{"compound": "tetragonal TaMoN(001) grown on cubic SrS(100)", "method": "r2SCAN+rVV10", "shortest distance across [Å]": 2.87, "interface dipole [eV]": 0.928}